First-principles data

| Compound | Case | Functional | Remark | Result |
|---|---|---|---|---|
| β-Si3N4 (0001) facet functionalized with NH2 at 6.0/nm² and NH at 6.0/nm² | surface N atom (bonded to 2 Si, and to Hf of the adsorbate; 1.5 Å below the adsorbate-free surface's top heavy atom) beside the adsorbed product of the step N-HfCl2(NH2)* + NH3 → N-HfCl(NH2)2* + HCl (earlier: HfCl4 binds at N-H and loses Cl as HCl, then NH3 replaces the grafted group's Cl with NH2, releasing HCl), adsorbate coverage of 0.67 per nm² | PBEsol ΔSCF on r²SCAN+rVV10 geometries | its lab check passed, but had no case like this; the product may have lower forms | core-level N 1s binding energy (from the vacuum level of the adsorbate-free surface, calibrated to one measured line) 399.81 eV; core-level N 1s binding-energy shift (relative to the substrate's own line) -0.75 eV |
| amorphous SiO2 with a surface OH density of 4.1 nm⁻² | N atom (in C11H24HfN3; bonded to 2 C and Hf; one of 2 alike) of reacted HfCp(NMe2)3 (turned into C11H24HfN3 (with H from the slab, on O)), adsorbate coverage of 0.69 per nm² | PBEsol ΔSCF on r²SCAN+rVV10 geometries | its lab check passed, but had no case like this; one small patch, and a learned potential made the glass; the surface is metastable, as it has a lower form; other products may be lower | core-level N 1s binding energy (from the vacuum level of the adsorbate-free surface, calibrated to one measured line) 402.98 eV |